Q: What does TASK give for elpasolite Cl6Cs2NaYb ((001) biaxial strain, ε = +1.2%) (remark: doubtful)?
A: The orientationally averaged effective hole mass (harmonic average) is 2.218 m_e.

Task: estimate the GLLB-SC result for AlGa2N3 (Cmc2_1, No. 36).
Answer: orientationally averaged effective hole mass (harmonic average) 0.578 m_e

Q: What does optB88-vdW give for BaCu2O2 (I4_1/amd, No. 141)?
A: The orientationally averaged effective hole mass (harmonic average) is 0.920 m_e.

Q: What does r2SCAN+D3(BJ) give for CeFN (R-3m, No. 166)?
A: The orientationally averaged effective hole mass (harmonic average) is 1.459 m_e.

Q: What does r²SCAN give for Na3ClI2 (Imm2) (remark: doubtful)?
A: The orientationally averaged effective hole mass (harmonic average) is 1.969 m_e.

Q: What does BEEF-vdW give for C6H2B2Cl2Se4 (P-1, No. 2) ((001) biaxial strain, ε = -3%) (remark: doubtful)?
A: The orientationally averaged effective hole mass (harmonic average) is 2.217 m_e.

Q: What does LDA give for C6H4Br2S (P21/c) (at 1 GPa)?
A: The orientationally averaged effective hole mass (harmonic average) is 2.013 m_e.

Q: What does rev-vdW-DF2 give for eriochalcite (Cl2CuH4O2)?
A: The orientationally averaged effective hole mass (harmonic average) is 1.430 m_e and the highest spin magnetic moment among all atomic sites is 0.584 μ_B.

Q: What does LDA give for ordered In0.5Al0.5P (P-4m2, No. 115)?
A: The orientationally averaged effective hole mass (harmonic average) is 0.229 m_e.

Q: What does optB88-vdW give for As2CdNa4 (R-3m, No. 166) ((0001) biaxial strain, ε = -1.2%)?
A: The orientationally averaged effective hole mass (harmonic average) is 0.643 m_e, the E_strain is 1.422 meV per atom and the half-trace of the in-plane stress tensor (compression negative) is -0.682 GPa.

Q: What does r²SCAN give for LiO2Sc (R-3m, No. 166) (remark: doubtful)?
A: The orientationally averaged effective hole mass (harmonic average) is 1.175 m_e.

Task: estimate the r2SCAN+SOC result for Pd3Sb2S8 (P-3m1).
Answer: orientationally averaged effective hole mass (harmonic average) 1.420 m_e